| Compound | System | Method | Remark | ε(0/-1) − E$_{VBM}$, 4H-SiC [eV] |
|---|---|---|---|---|
| C dangling bond (backed by three Si, a C adatom on the hollow site) with added H near the interface of SiO2 on the polar faces of 4H-SiC (model 3) | in a-SiO$_{2}$ 0.4 Å from interface 1, the Si-face 4H-SiC(0001)/a-SiO$_{2}$ interface | TASK | one site in one model; one charge is only metastable; a lower structure may be missing; the same calculation in HSE06 missed its lab check | 3.24 |